Task: estimate the r²SCAN+rVV10 and HSE06 result for Fe$_{2}$Cs$_{4}$S$_{5}$ (space group P$\bar{1}$, #2).
Answer: frequency of the strongest IR mode 339 cm-1, I$_{IR}$ of the strongest band 384 km/mol, total infrared intensity 2132 km/mol and highest polar longitudinal optical phonon frequency 388 cm-1